Relaxed structures from a DFT study of the etch step (*Si)3SiBr + Cl(g) → Si-Cl-Si, with the radical bridging the two atoms whose bond has parted (Cl• breaking the Si-Si back bond) on Si(111), with one Br on each top Si atom

They can include metastable forms and reference structures, such as a clean host or a free molecule. Learned potentials proposed many of the starting structures, and made any amorphous part.

A slab (Br9ClH9Si54, net moment 1 μB), relaxed in r2SCAN+rVV10 with the first 27 atoms held:
73
Lattice="11.531 0 0 -5.7655 9.9861 0 0 0 27.5" pbc="T T F"
H 1.922 1.11 6
H 5.765 1.11 6
H 9.609 1.11 6
H 0 4.438 6
H 3.844 4.438 6
H 7.687 4.438 6
H -1.922 7.767 6
H 1.922 7.767 6
H 5.766 7.767 6
Si 1.922 1.11 7.496
Si 5.765 1.11 7.496
Si 9.609 1.11 7.496
Si 0 4.438 7.496
Si 3.844 4.438 7.496
Si 7.687 4.438 7.496
Si -1.922 7.767 7.496
Si 1.922 7.767 7.496
Si 5.766 7.767 7.496
Si 0 0 8.28
Si 3.844 0 8.28
Si 7.687 0 8.28
Si -1.922 3.329 8.28
Si 1.922 3.329 8.28
Si 5.766 3.329 8.28
Si -3.844 6.657 8.28
Si 0 6.657 8.28
Si 3.844 6.657 8.28
Si 0.001 0 10.628
Si 7.688 0 10.628
Si -1.921 3.328 10.63
Si 1.921 3.327 10.629
Si 5.768 3.327 10.629
Si -3.842 6.656 10.629
Si -0.001 6.655 10.629
Si 3.844 6.657 10.628
Si -1.921 9.984 10.63
Si 0.001 2.218 11.418
Si 3.845 2.221 11.419
Si 7.688 2.218 11.419
Si -1.922 5.546 11.42
Si 1.923 5.546 11.414
Si 5.766 5.546 11.414
Si -3.842 8.876 11.415
Si 0.001 8.875 11.416
Si 3.844 8.877 11.413
Si -0.002 2.222 13.774
Si 3.846 2.216 13.78
Si 7.691 2.222 13.775
Si -1.923 5.549 13.777
Si 1.911 5.556 13.769
Si 5.776 5.556 13.768
Si -3.838 8.88 13.769
Si -0.001 8.878 13.77
Si 3.844 8.878 13.765
Si 1.918 1.112 14.546
Si 5.772 1.11 14.546
Si 9.61 1.107 14.544
Si 3.842 4.459 14.529
Si -1.921 7.769 14.546
Si 1.923 7.773 14.54
Si 5.768 7.775 14.537
Si -0.002 4.438 14.55
Si 7.688 4.438 14.552
Br 5.736 7.7 16.75
Br 1.913 1.071 16.769
Br 5.782 1.063 16.767
Br 9.614 1.088 16.766
Br 3.84 4.256 16.777
Br 0.013 4.426 16.771
Br 7.673 4.425 16.773
Br -1.918 7.75 16.768
Br 1.96 7.697 16.753
Cl 3.876 5.751 19.089

A slab (Br9ClH9Si54), relaxed in r2SCAN+rVV10 with the first 27 atoms held:
73
Lattice="11.531 0 0 -5.7655 9.9861 0 0 0 27.5" pbc="T T F"
H 1.922 1.11 6
H 5.765 1.11 6
H 9.609 1.11 6
H 0 4.438 6
H 3.844 4.438 6
H 7.687 4.438 6
H -1.922 7.767 6
H 1.922 7.767 6
H 5.766 7.767 6
Si 1.922 1.11 7.496
Si 5.765 1.11 7.496
Si 9.609 1.11 7.496
Si 0 4.438 7.496
Si 3.844 4.438 7.496
Si 7.687 4.438 7.496
Si -1.922 7.767 7.496
Si 1.922 7.767 7.496
Si 5.766 7.767 7.496
Si 0 0 8.28
Si 3.844 0 8.28
Si 7.687 0 8.28
Si -1.922 3.329 8.28
Si 1.922 3.329 8.28
Si 5.766 3.329 8.28
Si -3.844 6.657 8.28
Si 0 6.657 8.28
Si 3.844 6.657 8.28
Si 3.861 0.003 10.627
Si 7.695 0.001 10.626
Si 1.913 3.315 10.628
Si 5.762 3.304 10.635
Si 9.609 3.326 10.622
Si 7.68 6.646 10.624
Si 0.013 6.663 10.63
Si 3.817 6.659 10.636
Si -5.761 9.984 10.62
Si -3.823 8.868 11.349
Si -0.003 2.204 11.393
Si 3.836 2.222 11.424
Si 7.698 2.211 11.399
Si -1.908 5.549 11.353
Si 1.927 5.519 11.424
Si 5.734 5.521 11.374
Si 0.024 8.879 11.418
Si 3.855 8.873 11.4
Si 0.001 2.205 13.741
Si 7.711 2.231 13.747
Si -1.83 5.603 13.678
Si 6.182 5.776 13.661
Si -3.716 8.91 13.674
Si 3.89 8.866 13.748
Si 3.855 2.156 13.78
Si 1.87 5.546 13.787
Si 0.086 8.894 13.777
Si 1.919 1.069 14.48
Si 9.62 1.096 14.517
Si -0.037 4.422 14.488
Si 7.9 4.439 14.488
Si -1.83 7.789 14.515
Si 5.911 7.931 14.489
Si 5.81 1.125 14.559
Si 1.996 7.748 14.56
Si 3.221 4.053 14.94
Cl 4.978 5.124 15.389
Br 1.835 0.814 16.687
Br 9.585 1.064 16.746
Br 7.798 4.442 16.72
Br -0.279 4.456 16.697
Br -1.843 7.772 16.74
Br 5.876 7.839 16.722
Br 5.768 1.168 16.786
Br 2.015 7.678 16.787
Br 2.968 3.893 17.165

A slab (Br9ClH9Si54, net moment 1 μB), relaxed in r2SCAN+rVV10 with the first 27 atoms held:
73
Lattice="11.531 0 0 -5.7655 9.9861 0 0 0 27.5" pbc="T T F"
H 1.922 1.11 6
H 5.766 1.11 6
H 9.609 1.11 6
H 0 4.438 6
H 3.844 4.438 6
H 7.687 4.438 6
H -1.922 7.767 6
H 1.922 7.767 6
H 5.766 7.767 6
Si 1.922 1.11 7.496
Si 5.766 1.11 7.496
Si 9.609 1.11 7.496
Si 0 4.438 7.496
Si 3.844 4.438 7.496
Si 7.687 4.438 7.496
Si -1.922 7.767 7.496
Si 1.922 7.767 7.496
Si 5.766 7.767 7.496
Si 0 0 8.28
Si 3.844 0 8.28
Si 7.687 0 8.28
Si -1.922 3.329 8.28
Si 1.922 3.329 8.28
Si 5.766 3.329 8.28
Si -3.844 6.658 8.28
Si 0 6.658 8.28
Si 3.844 6.658 8.28
Si 3.837 0.024 10.644
Si -1.912 3.321 10.627
Si 1.934 3.332 10.635
Si 5.778 3.322 10.64
Si 3.847 6.646 10.635
Si -0.004 6.66 10.591
Si 7.664 6.651 10.644
Si -5.76 9.983 10.625
Si 1.934 9.982 10.627
Si 0.015 2.213 11.413
Si 7.701 2.212 11.427
Si -1.914 5.554 11.36
Si 1.908 5.556 11.386
Si -3.844 8.877 11.427
Si -0.001 8.868 11.361
Si 3.857 8.867 11.413
Si 3.86 2.25 11.477
Si 5.747 5.518 11.477
Si -1.879 5.559 13.688
Si 1.882 5.571 13.724
Si 0.012 8.835 13.688
Si 0.022 2.209 13.768
Si 7.712 2.205 13.788
Si -3.838 8.874 13.788
Si 3.864 8.863 13.768
Si 3.886 2.202 13.864
Si 5.801 5.52 13.864
Si 5.811 1.013 14.497
Si 9.64 1.092 14.541
Si -0.007 4.432 14.495
Si 7.793 4.448 14.497
Si -1.905 7.758 14.512
Si 1.924 7.777 14.495
Si 1.94 1.109 14.58
Si 5.776 7.753 14.58
Si 4.395 4.12 15.138
Cl 2.799 5.04 16.049
Br 5.86 0.633 16.678
Br -0.097 4.39 16.728
Br 8.147 4.596 16.678
Br -1.938 7.777 16.735
Br 1.916 7.875 16.728
Br 9.655 1.084 16.768
Br 1.967 1.161 16.807
Br 5.744 7.702 16.807
Br 5.151 3.684 17.207

A slab (Br9ClH9Si54), relaxed in r2SCAN+rVV10 with the first 27 atoms held:
73
Lattice="11.531 0 0 -5.7655 9.9861 0 0 0 27.5" pbc="T T F"
H 1.922 1.11 6
H 5.765 1.11 6
H 9.609 1.11 6
H 0 4.438 6
H 3.844 4.438 6
H 7.687 4.438 6
H -1.922 7.767 6
H 1.922 7.767 6
H 5.766 7.767 6
Si 1.922 1.11 7.496
Si 5.765 1.11 7.496
Si 9.609 1.11 7.496
Si 0 4.438 7.496
Si 3.844 4.438 7.496
Si 7.687 4.438 7.496
Si -1.922 7.767 7.496
Si 1.922 7.767 7.496
Si 5.766 7.767 7.496
Si 0 0 8.28
Si 3.844 0 8.28
Si 7.687 0 8.28
Si -1.922 3.329 8.28
Si 1.922 3.329 8.28
Si 5.766 3.329 8.28
Si -3.844 6.657 8.28
Si 0 6.657 8.28
Si 3.844 6.657 8.28
Si 3.849 0.011 10.624
Si 7.69 0 10.622
Si 5.785 3.345 10.635
Si 9.612 3.322 10.626
Si 1.908 3.351 10.636
Si 0.002 6.642 10.629
Si 7.693 6.642 10.628
Si 3.851 6.672 10.629
Si -5.762 9.984 10.62
Si -3.827 8.864 11.35
Si 0.008 2.211 11.4
Si 7.699 2.213 11.4
Si 3.852 2.259 11.374
Si -1.913 5.526 11.419
Si 1.949 5.557 11.425
Si 5.759 5.554 11.424
Si 0.006 8.863 11.353
Si 3.855 8.887 11.394
Si 3.856 1.745 13.662
Si 0.03 2.185 13.748
Si 7.686 2.192 13.747
Si -3.808 8.755 13.676
Si -0.001 8.763 13.678
Si 3.856 8.882 13.742
Si -1.897 5.465 13.778
Si 1.897 5.588 13.788
Si 5.824 5.573 13.781
Si 1.853 0.908 14.491
Si 5.87 0.918 14.488
Si 9.623 1.107 14.518
Si -1.897 7.677 14.516
Si 1.919 7.802 14.488
Si 5.801 7.793 14.48
Si 0.049 4.384 14.561
Si 7.691 4.392 14.558
Si 3.864 5.173 14.943
Cl 3.84 3.113 15.389
Br 1.916 0.985 16.724
Br 5.82 1.002 16.72
Br 9.635 1.153 16.746
Br -1.889 7.697 16.74
Br 1.767 7.997 16.696
Br 5.975 7.991 16.688
Br 0.119 4.403 16.788
Br 7.635 4.406 16.786
Br 3.877 5.467 17.169

A slab (Br9ClH9Si54), relaxed in r2SCAN+rVV10 with the first 27 atoms held:
73
Lattice="11.531 0 0 -5.7655 9.9861 0 0 0 27.5" pbc="T T F"
H 1.922 1.11 6
H 5.765 1.11 6
H 9.609 1.11 6
H 0 4.438 6
H 3.844 4.438 6
H 7.687 4.438 6
H -1.922 7.767 6
H 1.922 7.767 6
H 5.766 7.767 6
Si 1.922 1.11 7.496
Si 5.765 1.11 7.496
Si 9.609 1.11 7.496
Si 0 4.438 7.496
Si 3.844 4.438 7.496
Si 7.687 4.438 7.496
Si -1.922 7.767 7.496
Si 1.922 7.767 7.496
Si 5.766 7.767 7.496
Si 0 0 8.28
Si 3.844 0 8.28
Si 7.687 0 8.28
Si -1.922 3.329 8.28
Si 1.922 3.329 8.28
Si 5.766 3.329 8.28
Si -3.844 6.657 8.28
Si 0 6.657 8.28
Si 3.844 6.657 8.28
Si 3.838 0.005 10.631
Si -1.913 3.324 10.623
Si 1.94 3.306 10.637
Si 5.79 3.313 10.629
Si 0.017 6.649 10.62
Si 3.878 6.653 10.636
Si 7.685 6.655 10.632
Si -5.762 9.983 10.627
Si 1.928 9.98 10.622
Si 0.009 2.213 11.406
Si 3.878 2.219 11.428
Si 7.713 2.203 11.403
Si -1.907 5.546 11.362
Si 1.965 5.528 11.382
Si 5.786 5.516 11.429
Si -3.846 8.874 11.42
Si 0.002 8.866 11.357
Si 3.852 8.872 11.405
Si 7.702 2.204 13.749
Si -1.971 5.598 13.688
Si 1.526 5.789 13.665
Si -0.098 8.908 13.68
Si -0.005 2.229 13.756
Si 3.864 2.151 13.791
Si 5.856 5.549 13.792
Si -3.895 8.896 13.777
Si 3.826 8.869 13.754
Si 5.8 1.064 14.476
Si 9.628 1.094 14.521
Si -0.162 4.436 14.498
Si 7.764 4.418 14.481
Si -1.968 7.783 14.511
Si 1.816 7.938 14.488
Si 1.911 1.126 14.561
Si 5.736 7.752 14.56
Si 4.513 4.05 14.938
Cl 2.759 5.138 15.38
Br 5.899 0.822 16.684
Br 9.684 1.063 16.749
Br -0.055 4.445 16.728
Br 8.02 4.448 16.689
Br -1.948 7.773 16.735
Br 1.852 7.848 16.722
Br 1.971 1.163 16.786
Br 5.733 7.687 16.786
Br 4.766 3.901 17.16
